barium pyrovanadate in P-1, #2 by r2SCAN → electron effective mass at 10° from the normal to the bc plane 37 m_e
C18H33N3O5 in P1, #1 by r²SCAN+rVV10 → effective mass of electrons at an angle of 11° to the crystallographic a axis 3.1 m_e, me* at 12° from b 20 m_e, effective electron mass along c* 42 m_e
Pb2FeO2BrCl in Cm by r²SCAN+U+rVV10 → effective mass of electrons at an angle of 6° to the crystallographic a axis 0.27 m_e, me*[010] 0.47 m_e, me* (6° from c*) 0.87 m_e
Na2GePoO6 in P-31c, #163 by r2SCAN → effective mass of conduction electrons within the a–b plane 0.43 m_e, effective electron mass in the c direction 0.96 m_e
C12H9Br2O4P in Pc by r²SCAN+rVV10 → conduction-band effective mass at 4° from the c axis 6.0 m_e, me*[010] 6.2 m_e, electron effective mass at 4° from the normal to the bc plane 21 m_e
Sr2H3B5O11 in C2, #5 by r2SCAN → electron effective mass along a direction 22° from [101] 0.53 m_e, me*[010] 0.57 m_e, electron effective mass along a direction 9° from [10−1] 0.64 m_e
NaSbTe2 in R-3m by r²SCAN+rVV10 → effective mass of conduction electrons within the a–b plane 0.13 m_e, effective electron mass in the c direction 0.86 m_e
RaPoO3 in P2_1/m, #11 by r²SCAN+rVV10 → me*[010] 0.93 m_e, effective mass of electrons at an angle of 5° to the crystallographic a axis 0.99 m_e, me* (5° from c*) 13 m_e
BaSnS2 in P2_1/c, #14 by r²SCAN+rVV10 → me*[010] 0.35 m_e, me* (13° from c*) 1.3 m_e, effective mass of electrons at an angle of 13° to the crystallographic a axis 1.8 m_e
scandium bromide in C2/m, #12 by r²SCAN+rVV10 → me*[010] 1.4 m_e, electron effective mass at 18° from the normal to the bc plane 1.8 m_e, conduction-band effective mass at 18° from the c axis 3.3 m_e
Ba3InCl3F6 in P6_3/m, #176 by r2SCAN → effective mass of conduction electrons within the a–b plane 0.79 m_e, effective electron mass in the c direction 0.97 m_e
Rb2MgZn2S4 in C2/m, #12 by r2SCAN → me*[010] 0.27 m_e, electron effective mass at 2° from the normal to the bc plane 0.28 m_e, conduction-band effective mass at 2° from the c axis 0.32 m_e